{"compound": "hexagonal MoNiP", "space_group": "P6̄2m", "system": "r2SCAN structure", "method": "LAK", "mean Fermi velocity [×10⁵ m/s]": 2.37}
{"compound": "tetragonal BaCu₆As₂", "space_group": "P4/mmm", "system": "r2SCAN structure", "method": "hybrid DFT (HSE06)", "mean Fermi velocity [×10⁵ m/s]": 9.32}
{"compound": "hexagonal Ni₂Ga", "space_group": "P6₃/mmc", "system": "r2SCAN structure", "method": "DFT (r2SCAN)", "remark": "the lattice has imaginary phonons at 295 K in one or more functionals", "mean Fermi velocity [×10⁵ m/s]": 5.03}
{"compound": "orthorhombic TiOsGe", "space_group": "Ima2", "system": "r2SCAN structure, axes c < a < b", "method": "LAK", "mean Fermi velocity [×10⁵ m/s]": 2.78}
{"compound": "alpha-Ti", "space_group": "P63/mmc", "system": "r2SCAN structure", "method": "DFT (r2SCAN)", "remark": "the lattice has imaginary phonons at 295 K in one or more functionals", "mean Fermi velocity [×10⁵ m/s]": 3.73}
{"compound": "tetragonal Y₅Al₃C₄", "space_group": "P4/mbm", "system": "r2SCAN structure", "method": "hybrid DFT (HSE06)", "mean Fermi velocity [×10⁵ m/s]": 3.73}
{"compound": "SrAs3", "space_group": "C2/m", "system": "r2SCAN structure, axes c < b < a", "method": "hybrid DFT (HSE06)", "remark": "without dispersion, so weakly bound layers or chains may lie too far apart; its Fermi surface is small, so slight doping could change this greatly; this method found a gap on its coarse mesh, which may be false", "mean Fermi velocity [×10⁵ m/s]": 3.63}
{"compound": "NbNiP", "space_group": "Pnma", "system": "r2SCAN structure, axes b < a < c", "method": "LAK", "mean Fermi velocity [×10⁵ m/s]": 4.17}
{"compound": "LaMgSi2", "space_group": "I41/amd", "system": "r2SCAN structure", "method": "r2SCAN with spin–orbit coupling", "mean Fermi velocity [×10⁵ m/s]": 6.50}
{"compound": "tetragonal Pt₅CdP", "space_group": "P4/mmm", "system": "r2SCAN structure", "method": "hybrid DFT (HSE06)", "mean Fermi velocity [×10⁵ m/s]": 7.55}
{"compound": "tetragonal LuNi₂Si₂", "space_group": "I4/mmm", "system": "r2SCAN structure", "method": "hybrid DFT (HSE06)", "mean Fermi velocity [×10⁵ m/s]": 7.07}
{"compound": "tetragonal NbBe₁₂", "space_group": "I4/mmm", "system": "r2SCAN structure", "method": "DFT-PBEsol", "mean Fermi velocity [×10⁵ m/s]": 6.71}
{"compound": "rhombohedral Na₂Li₅Sn₄", "space_group": "R3̄m", "system": "r2SCAN structure", "method": "r2SCAN with spin–orbit coupling", "mean Fermi velocity [×10⁵ m/s]": 6.21}
{"compound": "half-Heusler MgCuSn", "system": "r2SCAN structure", "method": "DFT (r2SCAN)", "mean Fermi velocity [×10⁵ m/s]": 11.1}
{"compound": "orthorhombic SrPdIn₂", "space_group": "Cmcm", "system": "r2SCAN structure, axes a < c < b", "method": "DFT-PBEsol", "mean Fermi velocity [×10⁵ m/s]": 6.81}
{"compound": "tetragonal BaIr₂B₂", "space_group": "I4/mmm", "system": "r2SCAN structure", "method": "DFT-PBEsol", "mean Fermi velocity [×10⁵ m/s]": 5.50}
{"compound": "L21 CuAuZn₂", "system": "r2SCAN structure", "method": "DFT-PBEsol", "remark": "the lattice has imaginary phonons at 295 K in one or more functionals", "mean Fermi velocity [×10⁵ m/s]": 13.8}
{"compound": "hexagonal Lu₅Ge₃", "space_group": "P6₃/mcm", "system": "r2SCAN structure", "method": "DFT (r2SCAN)", "mean Fermi velocity [×10⁵ m/s]": 3.19}
{"compound": "V3Ga2N", "space_group": "P4132", "system": "r2SCAN structure", "method": "DFT-PBEsol", "remark": "a lower, magnetic state may exist", "mean Fermi velocity [×10⁵ m/s]": 1.48}
{"compound": "tetragonal Nb₅Ge₃", "space_group": "I4/mcm", "system": "r2SCAN structure", "method": "LAK", "mean Fermi velocity [×10⁵ m/s]": 3.57}
{"compound": "tetragonal LaCu₂Si₂", "space_group": "I4/mmm", "system": "r2SCAN structure", "method": "r2SCAN with spin–orbit coupling", "mean Fermi velocity [×10⁵ m/s]": 7.82}
{"compound": "WC-type molybdenum monocarbide", "system": "r2SCAN structure", "method": "DFT-PBEsol", "mean Fermi velocity [×10⁵ m/s]": 5.93}
{"compound": "orthorhombic Pt₃Sb₂", "space_group": "Ibam", "system": "r2SCAN structure, axes c < a < b", "method": "hybrid DFT (HSE06)", "mean Fermi velocity [×10⁵ m/s]": 8.55}
{"compound": "CaNiGe", "space_group": "P4/nmm", "system": "r2SCAN structure", "method": "r2SCAN with spin–orbit coupling", "mean Fermi velocity [×10⁵ m/s]": 4.32}
{"compound": "Au5Sn", "space_group": "R32", "system": "r2SCAN structure", "method": "LAK", "mean Fermi velocity [×10⁵ m/s]": 11.6}
{"compound": "hexagonal Zr₅CSb₃", "space_group": "P6₃/mcm", "system": "r2SCAN structure", "method": "r2SCAN with spin–orbit coupling", "mean Fermi velocity [×10⁵ m/s]": 2.41}
{"compound": "cubic KBi₂", "space_group": "Fd3̄m", "system": "r2SCAN structure", "method": "r2SCAN with spin–orbit coupling", "remark": "without dispersion, so weakly bound layers or chains may lie too far apart", "mean Fermi velocity [×10⁵ m/s]": 9.35}
{"compound": "tetragonal tungsten hemiboride (W₂B)", "space_group": "I4/mcm", "system": "r2SCAN structure", "method": "r2SCAN with spin–orbit coupling", "remark": "the lattice has imaginary phonons at 295 K in one or more functionals", "mean Fermi velocity [×10⁵ m/s]": 6.00}
{"compound": "orthorhombic Hf₃Ni₄Ge₄", "space_group": "Immm", "system": "r2SCAN structure, axes a < b < c", "method": "r2SCAN with spin–orbit coupling", "mean Fermi velocity [×10⁵ m/s]": 3.62}
{"compound": "tetragonal LaIr₂As₂", "space_group": "P4/nmm", "system": "r2SCAN structure", "method": "r2SCAN with spin–orbit coupling", "mean Fermi velocity [×10⁵ m/s]": 3.80}
{"compound": "hexagonal ZrRhSn", "space_group": "P6̄2m", "system": "r2SCAN structure", "method": "DFT-PBEsol", "mean Fermi velocity [×10⁵ m/s]": 4.62}
{"compound": "monoclinic Ca₅Pt₂", "space_group": "C2/c", "system": "r2SCAN structure, axes b < c < a", "method": "DFT-PBEsol", "mean Fermi velocity [×10⁵ m/s]": 3.78}